Computed values

| compound | symmetry | method | remark | energy of formation [eV per atom] |
|---|---|---|---|---|
| Sc6InN7 | #139 | SevenNet-l3i5 (machine-learned potential) | - | -1.62 |
| YGeBi | #63 | r2SCAN+rVV10+SOC | doubtful: it includes the strain energy of another functional's geometry | -0.68 |